formula, symmetry, case, method, remark, result
bare zinc-blende ZnS(110), -, "surface Zn atom (bonded to 3 S, and to Cl of the adsorbate; level with the adsorbate-free surface's top heavy atom) beside reacted SiCl4 (split into Cl3Si (on S and Zn) and Cl (on Zn)), at a coverage of 0.82/nm²", r²SCAN on r²SCAN+rVV10 geometries, other products may be lower, "Bader charge of Zn (ground state) 0.97 e; Bader charge of Zn (with the core hole, counting its charge) 1.45 e"
Ta5N6, P63/mcm, Zn on N's site, DFT (r2SCAN), -, Bader charge of Zn 0.56 e; magnetic moment of Zn 0 μB; relaxation volume 3.7 Å³; shortest Zn-N distance 2.15 Å; shortest Zn-Ta distance 2.65 Å